DFT results

Rb4OsO4 in C2/m, monoclinic; r²SCAN; absolute value of the spin moment μ_S at the Os site (SOC included): 0.78 Bohr magnetons